| crystal | symmetry | measured | theory | result |
|---|---|---|---|---|
| HfTi2GeO8 | Imm2 | - | PBE | density 5.953 g/cm3; average nearest-neighbor distance ⟨d_NN⟩ 1.950 Å; lattice constant a 6.567 Å; b-axis lattice constant 6.642 Å; cell parameter along the c axis 6.074 Å; average Ti-site bond length (6 nearest neighbors) 1.989 Å |
| Bi | Im-3m | Bi (native bismuth, R-3m): density 9.8 g/cm³ | PBE | density 11.00 g/cm3; average nearest-neighbor distance ⟨d_NN⟩ 3.447 Å; lattice constant a 3.981 Å; shortest distance between bismuth and a neighbouring atom 3.447 Å |
| NbTiS4 (niobium titanium sulfide) | Pmn21 | - | r²SCAN | density 3.825 g/cm3; average nearest-neighbor distance ⟨d_NN⟩ 2.403 Å; lattice constant a 3.392 Å; average S-site bond length (3 nearest neighbors) 2.439 Å |
| Nb6RhPt | P4/mmm | - | r²SCAN | density 10.35 g/cm3; average nearest-neighbor distance ⟨d_NN⟩ 2.742 Å; lattice constant a 3.877 Å; cell parameter along the c axis 9.127 Å; average Nb-site bond length (12 nearest neighbors) 2.910 Å |